| formula | space group | method | result |
|---|---|---|---|
| monoclinic RbCsPb2As2 | C2/m, monoclinic | LDA | elastic constant C33 41.35 GPa; elastic constant C44 20.21 GPa; Poisson's ratio (Hill average) 0.275; longitudinal speed of sound in a polycrystal 2.808 km/s; transverse speed of sound in a polycrystal 1.565 km/s; elastic Debye temperature 161.0 K |
| orthorhombic Na2PbI4 | Cmmm, orthorhombic | PBEsol | static dielectric constant 10.1 |
| orthorhombic GeSiC | Imm2, orthorhombic | rMS-RPBEl | density of states within about 0.2 eV of the Fermi level 0.052 states/eV per atom |
| rhombohedral Sr2SBr2 | R-3m, rhombohedral | PET-OMAD-S+D3(BJ) (machine-learned potential) | elastic constant C44 11.33 GPa; Poisson's ratio (Hill average) 0.285 |